formula	symmetry	system	functional	remark	defect formation enthalpy ΔHf [eV]
C15 Ir2Ca	Fd-3m	neutral boron in an interstitial position (B_i), 24-atom supercell, Ca-rich conditions	RPBE	doubtful: it includes the strain energy of another functional's geometry	2.02